DFT results

[transition-state theory on rev-vdW-DF2//r²SCAN+rVV10] otherwise H-passivated Si(111) surface, reaction SiH3CH3(g) → SiH3* + CH3* (dissociative adsorption) at two neighbouring top atoms (bare Si and bare Si), lateral cell area of 1.15 nm² (remark: r2SCAN+rVV10 missed its lab check on barriers): base-10 logarithm of the rate constant (s⁻¹) at 800 °C, with the adsorbed state as the initial state = 7.0, base-10 logarithm of the rate constant (s⁻¹) at 1000 °C, with the adsorbed state as the initial state = 7.7